| Formula | Symmetry | System | Theory | Remark | Result |
|---|---|---|---|---|---|
| gas-phase reaction CH3C(CH3)NH → CH3CNH + CH3 | - | - | optB88-vdW//PBE0-D3(BJ) | - | ΔH_rxn at 298 K 349.9 kJ/mol |
| clean (110) surface of molybdenum | - | F atom (bonded to 3 Mo of the surface; one of 2 alike) of reacted MoF6 (split into F4Mo (on Mo) and 2 × F (on Mo)), coverage 0.89 per nm² | PBEsol ΔSCF on r2SCAN+rVV10 geometries | its lab check passed, but had no case like this; other products may be lower | Fermi-referenced F 1s XPS binding energy calibrated to a single measured peak 684.73 eV |
| Fe_Al at the 180° (10-10) domain wall in wurtzite AlN | - | the zigzag inversion boundary IDB*, charge 0, one defect per 93 Å² of wall | r2SCAN+rVV10 | - | shortest iron bond at the most stable domain-wall position 1.94 angstrom; Bader charge of Fe at its most stable site at the domain wall 1.52 e; magnetic moment of Fe (at its best place at the wall) 3.87 μB; shortest Fe bond length in the preferred domain 1.95 angstrom; Fe Bader charge in the more stable domain 1.53 e; magnetic moment of Fe (in its preferred domain) 3.88 μB |
| gas-phase dissociative electron attachment e⁻ + GaMe2(CH2Ph) → GaMe2⁻ + CH2Ph | - | - | ωB97M-V//ωB97X-D3(BJ) | not checked against measurements | 0 K thermochemical limit for the reaction 1.76 eV |
| excess Ru atom in non-crystalline La2O3 | - | charge +4, Fermi level at mid-gap, mean over cells' lowest sites | HSE06 on r2SCAN geometries | not checked against measurements; a learned potential made the glass; the glass settled further in some cells; this method may prefer other sites | formation energy with μ_Ru set to the energy of an isolated Ru atom -3.72 eV |
| bare ruthenium(0001) | - | reaction SiH2(NEt2)2 → C8H21N2Si* + H* (by C-H scission; SiH2(NEt2)2 = bis(diethylamino)silane) at a full inhibitor layer of (dimethylamino)trimethylsilane (bound by SiMe3(NMe2) → SiC5H14N* + ½ H2; 1.9 per nm²), 1.57 nm² cell | r2SCAN+rVV10 | an unconfirmed saddle; the inhibitors move aside, over an unknown barrier | QTAIM charge of the reacting Ru atom at the transition state 0.10 e; QTAIM charge of the reacting C atom at the transition state -0.17 e; QTAIM charge of the reacting H atom at the transition state -0.04 e |
| Al(CH3)2F_ads → Al(CH3)2_ads + F_ads on aluminum-terminated Al3Ta(110) | - | - | rev-vdW-DF2 | this method puts whole depositions too far uphill | surface reaction energy ΔE, each adsorbate in its own cell 0.64 eV |
| C | Fd-3m | La on C's site, in the growth that favours it most, with chemical potentials relative to the elements of -1.17 eV for La and 0.12 eV for C | r2SCAN with HSE06 band edges | not converged with the cell's size; the defect may not keep this charge in a larger cell; an unsure finite-size correction; not checked against measurements | formation energy at the VBM for charge state +3 20.15 eV |
| isolated system of one neutral carbon atom and one neutral lutetium atom | - | lowest electronic state found, relative to the separate atoms | scalar-relativistic PBE0 | not checked against measurements | V(r = 0.2 Å) 6869.8 eV; V(r = 0.25 Å) 4163.6 eV; V(r = 0.3 Å) 2706.1 eV; V(r = 0.35 Å) 1826.7 eV; V(r = 0.4 Å) 1262.2 eV; V(r = 0.45 Å) 893.1 eV |
| amorphous Ga-Zn oxide (Ga:Zn = 1:1) | - | O atom (bonded to 2 Ga and 1 Zn; 3.29 Å from the defect) at an O vacancy holding one H (charge -1; as H on metal; the missing O was bonded to 1 Ga and 3 Zn; nearest metals Ga at 1.5 Å, Zn at 1.7 Å, Zn at 1.8 Å, Zn at 2.0 Å and Ga at 3.3 Å) | r2SCAN meta-GGA | such values missed their lab check; a learned potential made the glass; metals trap two of the electrons, and in HSE06 such forms are almost never as stable as charge +1 | ¹⁷O quadrupole coupling C_Q (eQV_zz/h) 5.41 MHz; η_Q 0.57 |
| amorphous phase of W80O20 | - | melt-quenched, atoms at rest | LDA + Kubo-Greenwood on PBEsol geometries | the same calculation in r2SCAN missed its lab check on glasses; a learned potential made the glass | ρ_res 161 uOhm cm |
| cubic BN | F-43m | 1/6[11-2](111) slip, in the glide set, with 10×10²⁰ free holes per cm³ | r2SCAN meta-GGA | - | magnitude of the slip vector 1.474 angstrom |
| protolytic cleavage of a ligand from WCl5 by (CH3)2NNH2 yielding W(CH3N(CH3)NH)Cl4 and HCl in the gas phase | - | - | ωB97M-V//ωB97X-D3(BJ) | - | quantum tunnelling correction factor at 100 °C from the Eckart model for the highest transition state 1; quantum tunnelling correction factor at 200 °C from the Eckart model for the highest transition state 1; quantum tunnelling correction factor at 300 °C from the Eckart model for the highest transition state 1; quantum tunnelling correction factor at 400 °C from the Eckart model for the highest transition state 1 |
| gas-phase dissociation SbH2Et → SbHEt + H | - | - | CCSD(T)//ωB97X-D3(BJ) | not checked against measurements | energy required to break the bond at T = 0 K 2.80 eV |
| gas-phase reaction SiH3(CF3) → SiH3 + CF3 | - | - | a collision-limit estimate on r2SCAN-D4//PBE0-D3(BJ) | not checked against measurements | common logarithm of an upper bound on the high-pressure-limit rate constant in s⁻¹ at 200 °C -17.0; common logarithm of an upper bound on the high-pressure-limit rate constant in s⁻¹ at 300 °C -10.8; common logarithm of an upper bound on the high-pressure-limit rate constant in s⁻¹ at 400 °C -6.5 |
| orthorhombic GeAsSe | Pnna | C interstitial defect | r2SCAN+rVV10 | - | shortest C–As bond length, q = +1 1.99 angstrom; shortest C–Ge bond length, q = 0 2.00 angstrom; shortest C–Ge bond length, q = -1 2.01 angstrom; shortest C–Ge bond length, q = -2 2.00 angstrom |
| W(OH)2 + O⁺ + 2e⁻ channel in the electron ionization of gas-phase WO(OH)2 | - | - | ωB97M-V//ωB97X-D3(BJ) | not checked against measurements; a ground state's spin is unsure | 0 K thermochemical limit for the reaction 21.14 eV |
| gas-phase dissociative electron attachment e⁻ + As(OEt)3 → As(OEt)2 + OEt⁻ | - | - | r2SCAN-D4//ωB97X-D3(BJ) | not checked against measurements | 0 K thermochemical limit for the reaction 1.59 eV |
| gas-phase dissociative ionization e⁻ + Si(GeH3)(OMe)3 → Si(OMe)3⁺ + GeH3 + 2 e⁻ | - | - | B2GP-PLYP-D3(BJ)//ωB97X-D3(BJ) | not checked against measurements | 0 K thermochemical limit for the reaction 9.31 eV |
| wurtzite GaN with 33.3% Y on the cation sublattice | - | stress-free, one quasi-random Ga32Y16N48 cell, single domain | DFT (PBEsol) | not checked against measurements | elastic modulus C11 226 GPa; elastic modulus C12 123 GPa; elastic modulus C13 114 GPa; elastic modulus C33 202 GPa; elastic modulus C44 59 GPa |
| gas-phase dissociative ionization e⁻ + BH2Ph → BH2 + Ph⁺ + 2 e⁻ | - | - | CCSD(T)//ωB97X-D3(BJ) | not checked against measurements | 0 K thermochemical limit for the reaction 13.37 eV |
| α-cristobalite SiO2(101) with 4.9 NH2 per nm² | - | band of the antisymmetric N-H stretch of weakly hydrogen-bonded NH2 bonded to Si (7 modes per cell) at the reacting site before the step N-H* + HfCl4 → N-HfCl3* + HCl, 1.6 nm² cell | DFT (PBEsol) | one of several forms of this termination | mean length of the bonds involved in the stretch 1.022 angstrom |
| gaseous Nb(OEt) | - | name: ethoxoniobium | binary-encounter-Bethe (BEB) theory on Hartree-Fock orbitals with an ωB97M-V threshold | not checked against measurements; Hartree-Fock's electronic state may differ from DFT's | total electron-impact ionization cross section at 8 eV 0.531 Å²; total electron-impact ionization cross section at 10 eV 1.41 Å²; total electron-impact ionization cross section at 12 eV 2.33 Å²; total electron-impact ionization cross section at 15 eV 3.86 Å²; total electron-impact ionization cross section at 20 eV 6.46 Å²; total electron-impact ionization cross section at 30 eV 9.86 Å² |
| gas-phase dissociative electron attachment e⁻ + GeF4(SMe2) → GeF3(SMe2)⁻ (as loosely held pieces) + F | - | - | PBE0-D3(BJ)//ωB97X-D3(BJ) | not checked against measurements | 0 K thermochemical limit for the reaction 1.54 eV |
| bare W(100) slab | - | one impact of a neutral 15 eV He atom, incident along the normal, on a line that passes 1.08 Å from W at the top and 1.44 Å from W 1.5 Å below the top, slab at 0 K, at the moment of the greatest force on the projectile | r2SCAN molecular dynamics | one trajectory, not a mean | force felt by the impacting particle 35.1 eV/Å; separation between the projectile and its nearest W neighbour 1.20 angstrom; projectile depth below the topmost host atom (negative if above) -0.15 angstrom; kinetic energy of the projectile 1.78 eV |
| gas-phase dissociative electron attachment e⁻ + Ni(allyl) → Ni⁻ + allyl | - | - | PBE0-D3(BJ)//ωB97X-D3(BJ) | not checked against measurements | 0 K thermochemical limit for the reaction 0.84 eV |
| slab model of the tetragonal ZrO2 (110) surface (P42/nmc, free-standing, 4 cation layers) | - | indexed on a 3.6 × 3.6 × 5.2 Å cell, in-plane lattice relaxed, with areas as cut, bare, held to its symmetry | r2SCAN+rVV10 | not checked against measurements; keeps its phase only while its symmetry is held | average net cation charge from Bader analysis in cation layer 1 from the surface, mean of both surfaces 2.60 e; average net cation charge from Bader analysis in cation layer 2 from the surface, mean of both surfaces 2.67 e |
| perovskite CaTiO3 with 4 Y for Ca and 4 Al for Ti in 8 formula units | - | one quasi-random cell, stress-free, space group P1, pseudocubic axes a ≤ b ≤ c | DFT-LDA | the same calculation in PBEsol on the r2SCAN+rVV10 structure missed its lab check | ε_∞,aa 5.03; ε_∞ (E ∥ b) 5.02; electronic (ion-clamped) permittivity along c 5.07 |
| an isolated pair of neutral Se and Ba atoms | - | lowest electronic state found, spin-unrestricted | scalar-relativistic r2SCAN | - | S² expectation value at an internuclear distance of 2.2 Å 0.00; S² expectation value at an internuclear distance of 2.4 Å 0.00 |
| isolated system of one neutral scandium atom and one neutral silver atom | - | lowest electronic state found, spin-unrestricted | scalar-relativistic r2SCAN | - | net number of unpaired electrons at 0.7 Å 2; net number of unpaired electrons at 0.8 Å 2; net number of unpaired electrons at 0.9 Å 2; net number of unpaired electrons at 1 Å 2; net number of unpaired electrons at 1.1 Å 2; net number of unpaired electrons at 1.2 Å 2 |
| amorphous In-Ga-Zn oxide (In:Ga:Zn = 2:1:1) | - | Ga atom (bonded to 4 O; 3.39 Å from the defect) at an O vacancy (charge 0; the missing O was bonded to 2 In and 1 Ga; nearest metals In at 1.6 Å, In at 1.8 Å, In at 2.7 Å, Ga at 2.8 Å and Ga at 3.4 Å) | r2SCAN meta-GGA | not checked against measurements; a learned potential made the glass; with the core hole its sign may differ | Ga 1s binding energy shift in the initial-state approximation, relative to the Ga mean in the pristine film 0.19 eV; ΔE_B(Ga 1s, initial state) with respect to the same site in the defect-free cell 0.06 eV |
| amorphous InGaZnO4 of low density (5.53 g/cm³) | - | O atom (bonded to 2 In and 1 Zn; 3.04 Å from the defect) at interstitial H (charge -1; as H on metal; nearest metals Zn at 1.7 Å, In at 1.9 Å, Zn at 3.0 Å, Ga at 3.3 Å and Ga at 3.5 Å) | HSE06 on r2SCAN geometries | such values missed their lab check; a learned potential made the glass; usually not the lowest form at this charge | ¹⁷O quadrupole coupling C_Q (eQV_zz/h) 4.03 MHz |